Simulation summary

Calculations on MgYPt2Si2 (P-3m1, #164) with MACE-MPA-0 (machine-learned potential) (remark: without LO-TO splitting) yield a highest phonon wavenumber at q = 0 (without LO–TO splitting) of 308 cm-1.
Calculations on Y2ZnAuAl4 (Pm) with r²SCAN yield a density of states within about 0.4 eV of the Fermi energy of 0.398 states/eV per atom.
Calculations on BiSbSe3 (Cm, #8) with r²SCAN yield an electron effective mass m* of 0.17 m0.
Calculations on the (0 0 1) surface of Pt8PdAl2 (C2/m, #12) (film 5.9 angstroms in thickness) with r2SCAN+SOC (remark: doubtful: it includes the strain energy of another functional's geometry) yield a γ_surf of 1.88 J/m².
Calculations on Mn3Fe4 (R3m, #160) with GGA-PBEsol (remark: not the ground state; doubtful) yield a net spin moment of 0.38 μB per atom.
Calculations on CdPb3S4 (Pm-3m, #221) with DFT-LDA (remark: doubtful: the cell and its end members may not have kept one structure) yield a ΔH_mix relative to PbS (Fm-3m) and CdS (Fm-3m) of 54.96 meV per atom.
Calculations on the (11-20) surface of Mo2GaC (R3m, #160) (film 4.5 angstroms in thickness) with r²SCAN yield a density of states within about 0.2 eV of the Fermi energy of 0.599 states/eV per atom.
Calculations on v_Ti (q = 0) in HfWTi2O8 (Cmmm, #65) (cell size N_atoms = 24) with GGA-PBEsol yield a density of states within about 0.4 eV of the Fermi energy of 0.000 states/eV per atom.
Calculations on the (11-20) surface of VO (R-3m) (6.6 Å film) with r²SCAN yield a γ_surf of 1.33 J/m².
Calculations on ordered SrTe0.5Se2.5 (Cmm2, #35) with B3LYP yield an optical transition energy (median) of 5.034 eV.
Calculations on P_As (next to 6 Hf) in MnHfAs2 (P-3m1, #164) (25% P substitution) with r²SCAN yield a density of states within about 0.4 eV of the Fermi energy of 0.307 states/eV per atom, a spin polarization near EF of 2.44 %, a total spin moment per cell of 8.173 Bohr magnetons and a highest spin moment of any atom of 4.093 Bohr magnetons.
Calculations on ZrVCo (Imma) with DFT-LDA yield a density of states within about 0.4 eV of the Fermi energy of 1.155 states/eV per atom.
Calculations on the (1 0 0) surface of GdPt2Ge2 (P4/nmm, #129) (film 8.5 angstroms in thickness) with PET-OMat-S (machine-learned potential) yield a γ_surf of 1.22 J/m².
Calculations on Ir_Sr in cubic perovskite strontium ferrate(IV) (Pm-3m, #221) (substitution level 1/8) with GGA-PBEsol yield a density of states within about 0.4 eV of the Fermi energy of 0.376 states/eV per atom, a spin polarization near EF of -22.25 %, a total spin moment per cell of 26.32 Bohr magnetons and a highest spin moment of any atom of 2.700 Bohr magnetons.
Calculations on InAlGa3Sb5 (Cm, #8) with r2SCAN+D4 (remark: doubtful) yield an imaginary part of the refractive index at 589 nm of 1.506.
With r2SCAN+SOC, we obtain for Ne_i (q = 0) in La2HfZrPt2 (C2/c, #15) (cell size N_atoms = 24) a density of states within about 0.4 eV of the Fermi energy of 0.787 states/eV per atom.